r2SCAN+rVV10 run on CaTiO3 (perovskite, 8 f.u. cell, 4 Y in place of Ca, 4 Al in place of Ti), single SQS, zero stress, space group P1, pseudocubic axes with a ≤ b ≤ c (remark: not checked against measurements) finished: lattice parameter a = 3.734 Å, b-axis lattice constant = 3.763 Å, c-axis lattice constant = 3.764 Å, V_cell/Z = 52.87 Å3
CCSD(T)//ωB97X-D3(BJ) run on the gas-phase ion-pair formation e⁻ + CuCl(NH2) → CuCl⁺ + NH2⁻ + e⁻ (remark: not checked against measurements) finished: thermodynamic threshold (T = 0 K) = 11.72 eV
r2SCAN+rVV10//rev-vdW-DF2 run on cyclo-CCH2CH2CH(O)CHCH2CH2CH adsorbed on Ru(0001) (remark: the same calculation in rev-vdW-DF2 missed its lab check) finished: ΔEf (vs. H2O(g), CH4(g), H2(g)) = 6.98 eV
GGA-PBEsol run on gallium(III) arsenide, Si substituting for As, charge state -1 finished: on-site IFC of Si (isotropic) = 12.3 eV/Å²
PBE0-D3(BJ)//ωB97X-D3(BJ) run on gas-phase DEA pathway of CoBr(CO) with CoBr⁻ as the ionic fragment and CO as the neutral fragment (remark: not checked against measurements; a ground state's spin is unsure) finished: thermodynamic threshold (T = 0 K) = 0.42 eV
r²SCAN run on HfZrO4 (Pc), Co on Hf's site, net spin 4 μB at charge -1 and 3 μB at charge -2 (remark: the host also self-traps holes; such energies were too low in their lab check) finished: vertical transition energy for radiative hole capture, initial charge state -2 = 0.77 eV, vertical photoionization energy for hole emission from charge state -1 = 2.64 eV
ωB97X-D3(BJ) run on gaseous NHBr, name: bromohydridonitrogen finished: stockholder (Hirshfeld) charge on N = -0.18 e, stockholder (Hirshfeld) charge on H = 0.12 e, stockholder (Hirshfeld) charge on Br = 0.06 e, net Hirshfeld spin population at the N site = 0.77, net Hirshfeld spin population at the H site = 0.03, net Hirshfeld spin population at the Br site = 0.20
LAK + Boltzmann transport with a constant mean free path run on Ni5LaP3 (Cmcm), structure optimized with r2SCAN, axes chosen so that b > c > a (remark: the same calculation in r2SCAN missed its lab check) finished: apparent Hall density at T = 295 K based on the magnitude of the average RH = 3.07 ×10²² cm⁻³, Hall mobility per nm of mean free path at 295 K = 1.12 cm²/(V s)
scalar-relativistic r2SCAN run on an isolated pair of neutral Ti and Hg atoms, lowest electronic state found, the interaction energy over the bare nuclei's repulsion (remark: not checked against measurements) finished: φ(r = 0.3 Å) = 0.117, φ(r = 0.35 Å) = 0.0913, φ(r = 0.4 Å) = 0.0715, φ(r = 0.45 Å) = 0.0567, φ(r = 0.5 Å) = 0.0457, φ(r = 0.6 Å) = 0.0307
LC-ωPBE-D3(BJ)/SMD//B3LYP-D4 run on aqueous Si(OSiH3)3-OH + HF + H3O⁺ reaction (Si–O cleavage, SiO2 cluster model), associative mechanism, 3 additional explicit waters, preformed etchant complex at 1 mol/L (remark: this method missed its lab check) finished: activation free energy at 25 °C (largest rise from the reactants or any earlier minimum) = 77.4 kJ/mol, per-bond log10 TST rate (rate in s⁻¹) for 1 M preassociated etchant at T = 25 °C = -0.8
transition-state theory on HSE06-D3(BJ)//r2SCAN+rVV10 run on amorphous SiO2 with 4.1 OH/nm², reaction butanal → C4H8O* (in which the surface's O-Si bond parts), 10 Pa gas pressure, 1.45 nm² cell (remark: r2SCAN+rVV10 missed its lab check on sticking probabilities; one patch of a glass that a learned potential made; the slab has a lower form; with estimated vibrations) finished: activation energy of the reaction from the adsorbed state, from the local Arrhenius slope at 250 °C = 2.06 eV, base-10 logarithm of the unimolecular rate constant from the adsorbed state in s⁻¹ at 250 °C = -7.8, log10 of the rate constant of the reverse reaction in s⁻¹ at 250 °C = -9.9, log10 of the reaction probability per impingement at T = 250 °C = -15.0
r²SCAN run on amorphous InGaZnO_x (In/Ga/Zn molar ratio 3/1/1), Ga atom (bonded to 5 O; 3.00 Å from the defect) at interstitial H (charge -1; as a hydroxyl; nearest metals In at 2.7 Å, In at 2.7 Å, In at 2.9 Å, In at 3.0 Å and Ga at 3.0 Å) (remark: such values missed their lab check; a learned potential made the glass; metals trap two of the electrons, and in HSE06 such forms are almost never as stable as charge +1) finished: ⁷¹Ga C_Q = -7.0 MHz, quadrupolar asymmetry = 0.68